Computed values

ordered CdTe0.2Se0.8 (P3m1, trigonal), B interstitial (B_i) / r2SCAN+rVV10 / V(host + one B atom) − V(host) -7.8 Å³ / ΔM_tot of the cell on adding one B atom 0.00 Bohr magnetons
Hg2BeTe3 (Cmc21, orthorhombic), B interstitial (B_i) / r2SCAN+rVV10 / V(host + one B atom) − V(host) 16.9 Å³ / ΔM_tot of the cell on adding one B atom 1 Bohr magnetons
La3Ni4P4O2 (I4/mmm, tetragonal), B interstitial (B_i) / r2SCAN / V(host + one B atom) − V(host) 10.4 Å³ / ΔM_tot of the cell on adding one B atom 0.00 Bohr magnetons
ordered Hg0.5Cd0.5Te (P-4m2, tetragonal), B interstitial (B_i) / r2SCAN+rVV10 / V(host + one B atom) − V(host) 1.9 Å³ / ΔM_tot of the cell on adding one B atom 0.00 Bohr magnetons